{"formula": "Ni7IrGe4", "sg": "#164", "xc": "SevenNet-0 (machine-learned potential)", "V/N [Å^3/atom]": 12.2}
{"formula": "Sr3Ca3Pb10", "sg": "C2", "xc": "DFT-PBEsol", "V/N [Å^3/atom]": 30.8}